Calculated properties

When the (101̄0) facet of hexagonal Ni₅Ir (space group P6̄2m, no. 189) (3.8 Å thick film) is calculated with r²SCAN, the DOS within ~0.2 eV of EF is 0.949 states/eV per atom, the spin polarization ratio near the Fermi energy is -45.58 % and the largest on-site spin moment is 0.923 μ_B. When Cd_Ni in rhombohedral NiBiF₆ (space group R3̄, no. 148) (1 in every 4 substituted) is calculated with MS0 (remark: doubtful: the cells may differ in a second way, such as a distortion that only some of them made, so their differences needn't come from the stated change), the largest on-site spin moment is 0.856 μ_B.